Computed values

CdGa2S4 (C2), P on S's site by the study of a defect (r2SCAN, along one configuration coordinate) => width of the defect's emission band at half its height, at 300 K 0.42 eV, defect's Huang-Rhys factor 23.8
PbBaSe₂ (P2₁/c), K(Ba) by the study of a defect (r2SCAN, along one configuration coordinate) => width of the defect's emission band at half its height, at 300 K 0.33 eV, defect's Huang-Rhys factor 23.9
orthorhombic zinc silicon nitride (Pna2₁), Ge(N) by the study of a defect (r2SCAN+rVV10, along one configuration coordinate) => width of the defect's emission band at half its height, at 300 K 0.46 eV, defect's Huang-Rhys factor 7.3
MgAl2Te2S2 (R-3m), Li on Mg's site by the study of a defect (r2SCAN+rVV10, along one configuration coordinate) => width of the defect's emission band at half its height, at 300 K 0.37 eV, defect's Huang-Rhys factor 11.8
Mg9W12(OH)2S24Cl16 (P3), N on S's site by the study of a defect (r2SCAN+rVV10, along one configuration coordinate) => width of the defect's emission band at half its height, at 300 K 0.15 eV
ordered Hg₀.₅Zn₀.₅Br₂ (I-4), S(Br) by the study of a defect (r2SCAN+rVV10, along one configuration coordinate) => width of the defect's emission band at half its height, at 300 K 0.41 eV, defect's Huang-Rhys factor 25.4
Al₃SbBr₆ (P6₃), Zn(Al) by the study of a defect (r2SCAN+rVV10, along one configuration coordinate) => width of the defect's emission band at half its height, at 300 K 0.39 eV, defect's Huang-Rhys factor 18.0
IrSc₄BiSb₄I₃₀ (P1), Mg(Sc) by the study of a defect (r2SCAN+rVV10, along one configuration coordinate) => width of the defect's emission band at half its height, at 300 K 0.28 eV, defect's Huang-Rhys factor 13.2
HfZrO2S2 (P21), P on S's site by the study of a defect (r2SCAN, along one configuration coordinate) => width of the defect's emission band at half its height, at 300 K 0.40 eV, defect's Huang-Rhys factor 10.1
Cu₂AgCs₃Te₂S (Cmcm), Ni(Cu) by the study of a defect (r2SCAN, along one configuration coordinate) => width of the defect's emission band at half its height, at 300 K 0.32 eV, defect's Huang-Rhys factor 36.3